crystal  system  method  remark  shortest bond length N-Ta [Å]  longest bond length N-Ta [Å]  bond length N-P (to the adsorbate) [Å]
clean c-TaN(100) with a distorted structure  surface N atom (bonded to 2 Ta, and to P of the adsorbate; 0.9 Å above the adsorbate-free surface's top heavy atom) beside reacted PCl3 (split into P (on N and Ta) and 3 × Cl (on Ta)), coverage 0.65 per nm²  r2SCAN+rVV10  the thin slab distorts; the surface is metastable, as it has a lower form; other products may be lower  2.02  2.03  1.73